Task: estimate the HSE06 result for cesium peroxide (Cs2O2) (Immm, No. 71).
Answer: computed smallest direct gap 3.20 eV

Task: estimate the HSE06 result for Br4Se5Zn7 (I-4m2, No. 119).
Answer: computed smallest direct gap 2.85 eV

Q: What does HSE06 give for Cu3LiO2 (R-3m, No. 166)?
A: The computed smallest direct gap is 2.62 eV and the theoretical density is 4.98 g/cm³.

Task: estimate the HSE06 result for thallium tetrafluoroaluminate (TlAlF4) (Cmcm, No. 63).
Answer: computed smallest direct gap 5.31 eV, theoretical density 5.57 g/cm³ and energy above the lowest-energy combination of other phases 8 meV atom⁻¹
In experiments on TlAlF4 (phase not stated), the density is 6.1 g/cm³.

Q: What does HSE06+D3 give for ordered LaI1.5Cl1.5 (P-6, No. 174)?
A: The computed smallest direct gap is 3.79 eV, the theoretical density is 5.21 g/cm³ and the energy above the lowest-energy combination of other phases is 22 meV atom⁻¹.

Q: What does HSE06 give for AcFr2S4Y (P-3m1, No. 164)?
A: The computed smallest direct gap is 3.58 eV.

Task: estimate the HSE06 result for AuLi7N2 (Cmmm, No. 65).
Answer: computed smallest direct gap 0.29 eV

Q: What does HSE06 give for LiHF2 (Pmn21)?
A: The computed smallest direct gap is 10.10 eV and the theoretical density is 1.93 g/cm³.
In the lab, LiHF2 (R-3m) shows a density of 2.22 g/cm³.